First-principles data

Task: estimate the transition-state theory on r2SCAN+rVV10 result for the reaction O-H* + MoO2Cl2 → O-MoO2Cl* + HCl at a full inhibitor layer of trimethoxy(propyl)silane (bound by Si(nPr)(OMe)3 + H* → SiC5H13O2* + CH4O; 0.7 per nm²) on methylated amorphous SiO<sub>2</sub> as a model for SiOCH, with 2.8 Si–CH<sub>3</sub> nm⁻² and 1.4 OH nm⁻² (1.45 nm² cell, gas at 10 Pa) (remark: not checked against measurements; one patch of a glass that a learned potential made; the slab may have a lower form; with estimated vibrations).
Answer: log10 of the net rate per site in s⁻¹, ignoring competing reactions (250 °C) -7.0, log10 of the net rate per site in s⁻¹, ignoring competing reactions (400 °C) -5.5 and log10 of the net rate per site in s⁻¹, ignoring competing reactions (550 °C) -4.5